{"formula": "pristine α-Al2O3(1-102)", "case": "C atom (bonded to 2 O and C, and to O of the surface) of intact adsorbed acetic acid, coverage 0.82 per nm²", "xc": "r2SCAN ΔSCF on r2SCAN+rVV10 geometries", "remark": "not checked against measurements; at best metastable, as a reacted form is lower", "core-level C 1s binding-energy shift (relative to C bonded to 2 O and C in gaseous AcOH) [eV]": -0.35, "initial-state part of the C 1s shift (relative to C bonded to 2 O and C in gaseous AcOH) [eV]": 1.49, "final-state (screening) part of the C 1s shift (relative to C bonded to 2 O and C in gaseous AcOH) [eV]": -1.84}
{"formula": "monoclinic HfO2(-111) hydroxylated to 2.3 bridged and 2.3 terminal OH groups/nm²", "case": "C atom (in C16H41HfN4; bonded to 3 H and C; one of 8 alike) of reacted Hf(NEt2)4 (turned into C16H41HfN4 (with H from the slab, on O)), coverage 0.57 per nm²", "xc": "r2SCAN ΔSCF on r2SCAN+rVV10 geometries", "remark": "not checked against measurements; other products may be lower", "core-level C 1s binding-energy shift (relative to C bonded to 3 H and C in gaseous Hf(NEt2)4) [eV]": -0.62, "initial-state part of the C 1s shift (relative to C bonded to 3 H and C in gaseous Hf(NEt2)4) [eV]": 0.44, "final-state (screening) part of the C 1s shift (relative to C bonded to 3 H and C in gaseous Hf(NEt2)4) [eV]": -1.06}
{"formula": "α-cristobalite SiO2(101) surface with 2.4 OSi(CH3)3 and 2.4 OH groups per nm²", "case": "C atom (in a molecule with no bond to the surface; bonded to 3 C and Hf; one of 2 alike) of intact adsorbed Hf(MeCp)2Me(OMe), coverage 0.61 per nm²", "xc": "r2SCAN ΔSCF on r2SCAN+rVV10 geometries", "remark": "not checked against measurements; one of several forms of this termination", "core-level C 1s binding-energy shift (relative to C bonded to 3 C and Hf in gaseous Hf(MeCp)2Me(OMe)) [eV]": -0.90, "initial-state part of the C 1s shift (relative to C bonded to 3 C and Hf in gaseous Hf(MeCp)2Me(OMe)) [eV]": -0.26, "final-state (screening) part of the C 1s shift (relative to C bonded to 3 C and Hf in gaseous Hf(MeCp)2Me(OMe)) [eV]": -0.64}
{"formula": "bare Mo(110)", "case": "C atom (in C6H18N3Ti; bonded to 3 H and N; C-N 1.46 Å; one of 5 alike) of the adsorbed product of the step Ti(NMe2)4 → Ti(NMe2)3* + NMe2*, coverage 0.89 per nm²", "xc": "r2SCAN ΔSCF on r2SCAN+rVV10 geometries", "remark": "not checked against measurements; the product may have lower forms", "core-level C 1s binding-energy shift (relative to C bonded to 3 H and N in gaseous Ti(NMe2)4, a mean over 8 such atoms, after adding the adsorbate-free surface's work function) [eV]": -0.51, "initial-state part of the C 1s shift (relative to C bonded to 3 H and N in gaseous Ti(NMe2)4, a mean over 8 such atoms, after adding the adsorbate-free surface's work function) [eV]": 1.73, "final-state (screening) part of the C 1s shift (relative to C bonded to 3 H and N in gaseous Ti(NMe2)4, a mean over 8 such atoms, after adding the adsorbate-free surface's work function) [eV]": -2.24}
{"formula": "pristine β-Si3N4(0001)", "case": "C atom (bonded to H, 2 C and Co; one of 5 alike) of intact adsorbed CoCp(CO)2, coverage 0.67 per nm²", "xc": "r2SCAN ΔSCF on r2SCAN+rVV10 geometries", "remark": "not checked against measurements; the surface is metastable, as it has a lower form", "core-level C 1s binding-energy shift (relative to C bonded to H, 2 C and Co in gaseous CoCp(CO)2) [eV]": -0.53, "initial-state part of the C 1s shift (relative to C bonded to H, 2 C and Co in gaseous CoCp(CO)2) [eV]": 0.62, "final-state (screening) part of the C 1s shift (relative to C bonded to H, 2 C and Co in gaseous CoCp(CO)2) [eV]": -1.15}
{"formula": "4H-SiC/SiO2 heterostructure formed on the polar faces", "case": "C atom (bonded to 1 C at 1.51 Å and 3 Si at 1.94 to 1.98 Å; 1.6 Å from the defect's centre; 6.3 Å into the 4H-SiC from the interface at the Si face (0001) of 4H-SiC) at a Si vacancy (charge +2; 5.8 Å into the 4H-SiC from the interface at the Si face (0001) of 4H-SiC) in a stack", "xc": "PBEsol ΔSCF on HSE06 geometries", "remark": "atoms' shifts narrowly missed their lab check; one small model of the interface; atoms move off their sites", "core-level C 1s binding-energy shift (relative to the mean line inside the 4H-SiC without the defect) [eV]": 1.64, "initial-state part of the C 1s shift (relative to the mean line inside the 4H-SiC without the defect) [eV]": 1.82, "final-state (screening) part of the C 1s shift (relative to the mean line inside the 4H-SiC without the defect) [eV]": -0.18}